DFT results

crystal, case, method, remark, result
GaN, "Fe–Be defect pair (Fe(Ga)–Be(Ga)), most favourable atomic arrangement for each defect charge", DD-r²SCAN, not checked against measurements, "defect relaxation volume in charge state -1 at EF = E_VBM -5.5 Å³; charge-state -1 relaxation volume, Fermi level pinned to the conduction band edge -11.6 Å³; dE_f/dε_∥ ((001) biaxial strain, tension positive, charge state -1, EF = E_VBM) 134 meV/%; rate of change of the formation energy with uniaxial-stress tensile strain along [100], q = -1, Fermi energy at the valence band edge, lowest value over orientations 44 meV/%; strain coefficient of the formation energy (tension positive) for uniaxial loading along [100] with free lateral relaxation, most positive over orientations, charge -1, Fermi level at EV 47 meV/%"
a-In-Ga-O (cation ratio In:Ga = 3:1), "O atom (bonded to 4 In; 3.18 Å from the defect) at an O vacancy holding one H (charge +1; as H on metal; the missing O was bonded to 3 In; nearest metals In at 2.2 Å, In at 2.5 Å, In at 2.6 Å, In at 2.8 Å and Ga at 3.0 Å)", r²SCAN, "not checked against measurements; a learned potential made the glass; without the cell's charged background, about 0.2 eV higher per unit of positive charge; with the core hole its sign may differ", "initial-state contribution to the O 1s binding energy shift from the average over O atoms in the defect-free film 0.30 eV; initial-state contribution to the O 1s binding energy shift, referenced to the same atom with no defect present 0.23 eV"
gaseous MoF4(hmds), name: (bis(trimethylsilyl)amido)tetrafluoromolybdenum, ωB97M-V//ωB97X-D3(BJ), not checked against measurements, EA (adiabatic) 2.82 eV
a-In-Zn-O (cation ratio In:Zn = 1:3), "O atom (bonded to 2 In and 2 Zn; 3.71 Å from the defect) at an O vacancy (charge +2; the missing O was bonded to 1 In and 3 Zn; nearest metals Zn at 2.3 Å, Zn at 2.3 Å, Zn at 2.5 Å, In at 2.5 Å and Zn at 3.1 Å)", r²SCAN, "such values missed their lab check; a learned potential made the glass; includes a lasting rearrangement of the glass; the sign means little, as η is near 1", ¹⁷O quadrupolar coupling constant C_Q 2.23 MHz; η (EFG) 0.93